Calculations on NbNa₃Se₂Te₂ (Fmm2) with PBEsol yield an electron effective mass of 0.79 m_e.
With PBEsol, we obtain for Pb₂InYO₇ (Imma) (remark: doubtful: the gap is so narrow that the bands may be inverted) an electron effective mass of 0.17 m_e.
Calculations on C₃H₈ClNO₄ (P2₁/c) (pressurized to 3 GPa) with SCAN+rVV10 yield an electron effective mass of 1.32 m_e.
With MVS, we obtain for V₂Se₅ (Pmmn) an electron effective mass of 1.08 m_e.
With r2SCAN+D3(BJ), we obtain for CFC-12 (Fdd2) (pressurized to 1 GPa) an electron effective mass of 2.31 m_e.
With PBEsol, we obtain for Ta₂Ba₄O₉ (P6₃/m) an electron effective mass of 0.99 m_e.
Calculations on ordered MgSn₀.₇₅Ge₀.₂₅As₂ (P1) (-1% uniaxial strain parallel to [001]) with mBEEF yield an electron effective mass of 0.11 m_e.
Calculations on Ge2SeTe (Pmn21) with mTASK yield an electron effective mass of 0.31 m_e.